DFT results

Within r2SCAN, BaMnSbAs in Imm2 is found to have a crystallographic density D$_x$ of 5.73 g/cm^3, an E$_{hull}$ (compound itself excluded from the hull) of 13 meV/atom and a cohesive energy (E$_{coh}$) of 3.61 eV/atom.